Relaxed structures from a DFT study of these cases:
- a 2-atom Ni cluster on TiN(111), with a full layer of NH in the places of the next N
- a single Ni adatom on TiN(111), with a full layer of NH in the places of the next N
- a 3-atom Ni cluster on TiN(111), with a full layer of NH in the places of the next N
- a 4-atom Ni cluster on TiN(111), with a full layer of NH in the places of the next N
- a 5-atom Ni cluster on TiN(111), with a full layer of NH in the places of the next N
- a 6-atom Ni cluster on TiN(111), with a full layer of NH in the places of the next N

They can include metastable forms and reference structures, such as a clean host or a free molecule. Learned potentials proposed many of the starting structures, and made any amorphous part.

A slab (H12N48Ni6O12Ti48, net moment 1 μB), relaxed in r2SCAN+rVV10 with the first 48 atoms held:
126
Lattice="10.3475 0 0 -5.1737 8.9612 0 0 0 28.9" pbc="T T F"
O 1.725 0 2
O 6.898 0 2
O -0.862 1.494 2
O 4.311 1.494 2
O 1.725 2.987 2
O 6.898 2.987 2
O -0.862 4.481 2
O 4.311 4.481 2
O -3.449 5.974 2
O 1.725 5.974 2
O -0.862 7.468 2
O 4.311 7.468 2
Ti 3.449 0 2.95
Ti 8.623 0 2.95
Ti 0.862 1.494 2.95
Ti 6.036 1.494 2.95
Ti -1.725 2.987 2.95
Ti 3.449 2.987 2.95
Ti 0.862 4.481 2.95
Ti 6.036 4.481 2.95
Ti -1.725 5.974 2.95
Ti 3.449 5.974 2.95
Ti -4.312 7.468 2.95
Ti 0.862 7.468 2.95
N 0 0 4.17
N 5.174 0 4.17
N 2.587 1.494 4.17
N 7.761 1.494 4.17
N 0 2.987 4.17
N 5.174 2.987 4.17
N -2.587 4.481 4.17
N 2.587 4.481 4.17
N 0 5.974 4.17
N 5.174 5.974 4.17
N -2.587 7.468 4.17
N 2.587 7.468 4.17
Ti 1.725 0 5.389
Ti 6.898 0 5.389
Ti -0.862 1.494 5.389
Ti 4.311 1.494 5.389
Ti 1.725 2.987 5.389
Ti 6.898 2.987 5.389
Ti -0.862 4.481 5.389
Ti 4.311 4.481 5.389
Ti -3.449 5.974 5.389
Ti 1.725 5.974 5.389
Ti -0.862 7.468 5.389
Ti 4.311 7.468 5.389
N 3.448 0.001 6.62
N 0.862 1.49 6.623
N 6.048 1.492 6.618
N -1.716 2.986 6.615
N 3.452 2.987 6.626
N 0.856 4.487 6.621
N 6.044 4.476 6.611
N -1.729 5.983 6.614
N 3.443 5.971 6.616
N 0.854 7.477 6.614
N 6.031 7.462 6.613
N 3.452 8.957 6.617
Ti 5.171 0.031 7.848
Ti 7.797 1.493 7.847
Ti 5.202 2.982 7.848
Ti -2.568 4.481 7.82
Ti 5.173 5.945 7.825
Ti -0.006 6.002 7.842
Ti 2.558 7.467 7.828
Ti 2.593 1.485 7.857
Ti 0.007 2.989 7.856
Ti 2.563 4.487 7.871
Ti -2.62 7.476 7.858
Ti 5.17 8.935 7.857
N 4.304 4.462 9.05
N 4.299 7.44 9.044
N -0.839 1.486 9.074
N 4.324 1.503 9.077
N 1.736 2.992 9.082
N 6.927 2.975 9.055
N -0.859 4.49 9.061
N 1.708 5.993 9.065
N 6.89 5.971 9.053
N -0.88 7.5 9.058
N -3.467 8.96 9.079
N 1.726 8.957 9.06
Ti 0.887 1.525 10.155
Ti 3.488 2.983 10.181
Ti 0.796 4.492 10.225
Ti 6.059 4.488 10.237
Ti -1.753 5.965 10.238
Ti 3.464 6.018 10.215
Ti 6.055 1.461 10.286
Ti 8.586 3.002 10.29
Ti 0.852 7.439 10.288
Ti 6.028 7.449 10.287
Ti -1.714 8.901 10.258
Ti 3.43 8.927 10.252
N -2.589 4.492 11.39
N 5.147 5.858 11.43
N 2.516 7.442 11.448
N 5.133 0.039 11.469
N 7.786 1.483 11.485
N 5.256 2.991 11.496
N -0.013 5.993 11.452
N -2.618 7.494 11.485
N 0.019 3.164 11.626
N 4.975 8.59 11.686
Ni -0.622 1.423 12.034
Ni 1.545 0.135 12.227
Ni 4.125 1.628 12.243
Ni 3.83 4.461 12.166
Ni 1.895 5.713 12.191
H 5.876 3.195 12.282
H -0.272 3.833 12.339
H 7.386 1.458 12.425
H 7.737 4.514 12.408
H -0.435 5.965 12.38
H 5.463 6.129 12.36
H -2.325 7.118 12.385
H 2.671 7.863 12.363
H 4.653 7.95 12.416
H 0.153 8.54 12.358
Ni 1.613 2.461 12.509
N 2.266 4.129 13.091
N 2.69 1.147 13.251
H 2.546 4.121 14.078
H 2.731 0.949 14.25

A slab (H12N48Ni6O12Ti48, net moment 4.1 μB), relaxed in r2SCAN+rVV10 with the first 48 atoms held:
126
Lattice="10.3475 0 0 -5.1737 8.9612 0 0 0 28.9" pbc="T T F"
O 1.725 0 2
O 6.898 0 2
O -0.862 1.494 2
O 4.311 1.494 2
O 1.725 2.987 2
O 6.898 2.987 2
O -0.862 4.481 2
O 4.311 4.481 2
O -3.449 5.974 2
O 1.725 5.974 2
O -0.862 7.468 2
O 4.311 7.468 2
Ti 3.449 0 2.95
Ti 8.623 0 2.95
Ti 0.862 1.494 2.95
Ti 6.036 1.494 2.95
Ti -1.725 2.987 2.95
Ti 3.449 2.987 2.95
Ti 0.862 4.481 2.95
Ti 6.036 4.481 2.95
Ti -1.725 5.974 2.95
Ti 3.449 5.974 2.95
Ti -4.312 7.468 2.95
Ti 0.862 7.468 2.95
N 0 0 4.17
N 5.174 0 4.17
N 2.587 1.494 4.17
N 7.761 1.494 4.17
N 0 2.987 4.17
N 5.174 2.987 4.17
N -2.587 4.481 4.17
N 2.587 4.481 4.17
N 0 5.974 4.17
N 5.174 5.974 4.17
N -2.587 7.468 4.17
N 2.587 7.468 4.17
Ti 1.725 0 5.389
Ti 6.898 0 5.389
Ti -0.862 1.494 5.389
Ti 4.311 1.494 5.389
Ti 1.725 2.987 5.389
Ti 6.898 2.987 5.389
Ti -0.862 4.481 5.389
Ti 4.311 4.481 5.389
Ti -3.449 5.974 5.389
Ti 1.725 5.974 5.389
Ti -0.862 7.468 5.389
Ti 4.311 7.468 5.389
N 0.867 1.498 6.611
N 6.035 1.487 6.603
N -1.727 2.991 6.609
N 3.442 2.986 6.605
N 0.862 4.484 6.616
N 6.029 4.483 6.601
N -1.724 5.975 6.608
N 3.446 5.975 6.609
N -4.312 7.469 6.608
N 0.867 7.463 6.611
N -1.721 8.958 6.607
N 3.453 8.96 6.61
Ti 0.004 0.006 7.819
Ti 2.601 1.484 7.816
Ti 7.758 1.485 7.813
Ti -0.011 2.972 7.831
Ti 5.177 2.981 7.797
Ti 2.604 4.478 7.827
Ti 7.739 4.492 7.802
Ti -0.014 5.997 7.833
Ti 5.171 5.984 7.816
Ti -2.587 7.474 7.828
Ti 2.6 7.471 7.825
Ti 0.004 8.948 7.82
N 4.304 1.5 9.047
N 9.476 1.481 9.049
N 1.734 2.985 9.04
N 6.897 2.978 9.021
N -0.877 4.492 9.027
N 4.319 4.479 9.043
N -3.431 5.981 9.048
N 1.729 5.973 9.05
N 1.724 0.026 9.055
N -0.87 7.481 9.06
N 4.311 7.46 9.059
N 1.729 8.936 9.052
Ti 6.023 1.485 10.212
Ti 6.012 4.468 10.221
Ti -4.296 7.456 10.228
Ti 3.453 0.004 10.284
Ti 8.64 0.006 10.291
Ti 0.869 1.516 10.297
Ti 3.456 3.012 10.294
Ti 8.597 2.977 10.262
Ti 0.87 4.488 10.271
Ti -1.735 5.946 10.296
Ti 0.907 7.458 10.316
Ti 3.452 5.933 10.353
N -0.049 3.007 11.231
N 5.216 2.982 11.33
N 5.206 5.977 11.348
N -0.008 0.038 11.434
N 7.776 1.487 11.412
N 2.633 4.505 11.426
N 7.753 4.469 11.447
N 0.08 5.913 11.441
N 2.619 7.488 11.377
N 5.202 0.06 11.459
N 2.604 1.501 11.452
N -2.649 7.481 11.469
Ni -0.822 7.387 12.033
H 2.722 0.912 12.281
H 7.33 1.512 12.327
H 5.131 3.006 12.344
H 7.179 4.469 12.29
H 5.36 0.502 12.366
Ni -0.847 4.38 12.386
H 5.146 5.913 12.361
H -3.128 7.385 12.366
H 2.627 7.569 12.389
H 5.336 8.603 12.356
Ni -0.745 1.784 12.485
Ni 2.414 3.067 12.591
Ni 1.334 5.105 12.71
Ni 0.505 3.01 13.922
H 0.244 4.756 13.855
H -0.488 1.669 14.115
H 2.093 2.552 14.067
